Calculated properties

Crystal; Symmetry; Case; Functional; Remark; Average electron effective mass [m0]
B3N2P; No. 42; -; vdW-DF; -; 0.47
SrSbS4; No. 2; -; TASK; -; 0.44
ordered AlP0.5As0.5; No. 31; -2.4% uniaxial strain along [010]; vdW-DF-cx; -; 0.33
barium hexafluorostannate; No. 225; -; DFT-HSE06; -; 0.68
CTe14; No. 166; -; DFT (LDA); -; 0.17
Sc3IrO6; No. 148; -; DFT-PBEsol; doubtful; 2.56
ordered Ga0.5Al0.5P0.25As0.75; No. 156; -1% uniaxial strain along [0001]; DFT-r2SCAN; doubtful; 0.16
Be8CoIrAl2; No. 115; +1% uniaxial strain along [100]; DFT-PBEsol; doubtful; 0.38
ScGeNO2; No. 24; -; TM; -; 0.53
Tl2MgBr2Cl2; No. 139; -; DFT-HSE06; -; 0.47
ordered MgSn0.75Ge0.25As2; No. 1; -1% uniaxial strain along [001]; DFT-PBEsol; -; 0.06
ordered In0.2Al0.8P0.8As0.2; No. 44; -; DFT-r2SCAN; doubtful; 0.38